First-principles data

crystal  space group  system  method  remark  result
CrPd9Ag2  P4/mmm  spins alternating (110) planes  MVS  doubtful  magnetic moment per atom 0.00 μB/atom
Y2S2Te  I4/mmm  on the lattice of Pr2S2Te  GGA-PBEsol  -  calculated minimum direct band gap 1.019 eV
VPtSe2Te2  P-3m1  on the lattice of TaPtSe2Te2  r²SCAN+rVV10  -  magnetic moment per atom 0.22 μB/atom
C12H16CdN2O8  C2/m  -  PBEsol+D3  -  calculated band gap Eg 3.21 eV